DFT results

When Ag1 Lu1 S2 [I41md] (under 1.5 GPa pressure) is calculated with SCAN, the hole mass (harmonic mean over directions) is 0.546 m_e.